Computed values

Task: estimate the r²SCAN result for LiCa$_{2}$Si$_{2}$ (C2/m).
Answer: enthalpy of formation -0.48 eV/atom

Task: estimate the r²SCAN result for HfCoGe$_{2}$ (Pbam).
Answer: compression modulus 149 GPa